DFT results

HSE06 gives AgB₂PO₆ [C2/c] a calculated lowest direct bandgap of 3.90 eV and a calculated fundamental gap including spin–orbit effects of 3.78 eV.

HSE06 gives CdHfSiO5 [C2/c] a calculated lowest direct bandgap of 4.69 eV, a calculated fundamental gap including spin–orbit effects of 4.62 eV and a calculated lowest direct energy gap with spin–orbit effects of 4.68 eV.

HSE06 gives MgPaUO₆ [P3̄1c] a calculated lowest direct bandgap of 3.77 eV.

HSE06 predicts that Sr₂Al₃O₆F [P1̄] has a calculated lowest direct bandgap of 6.23 eV and a calculated fundamental gap including spin–orbit effects of 6.22 eV.